{"compound": "CsRb₂SbF₆", "space_group": "R3", "method": "r2SCAN meta-GGA", "ε(0)": 8.1}
{"compound": "cesium dichloroiodate (CsICl₂)", "space_group": "P6₃/mmc", "method": "DFT (PBEsol)", "ε(0)": 5.4}
{"compound": "cubic CaGeO3 perovskite", "space_group": "Pm-3m", "method": "DFT (PBEsol)", "remark": "doubtful: two programs disagree under PBEsol", "ε(0)": 62.1, "lab value": "CaGeO3 (phase not stated): static permittivity 8.9 (ceramic, at 10 GHz)"}
{"compound": "LiYSSe", "space_group": "R3m", "method": "r²SCAN+D3(BJ)", "ε(0)": 17.0}
{"compound": "Ti₂Pt₂GeC", "space_group": "R3m", "method": "DFT (PBEsol)", "remark": "doubtful", "ε(0)": 24.7}
{"compound": "RaSrBr4", "space_group": "R-3m", "system": "+2% biaxial strain in the (0001) plane", "method": "r2SCAN meta-GGA", "ε(0)": 9.1}
{"compound": "KInO₂", "space_group": "P6₃/mmc", "system": "under biaxial strain of +2% in the (11-20) plane", "method": "r2SCAN meta-GGA", "ε(0)": 10.3}
{"compound": "SrBiAsO₆", "space_group": "P312", "method": "DFT (PBEsol)", "ε(0)": 11.6}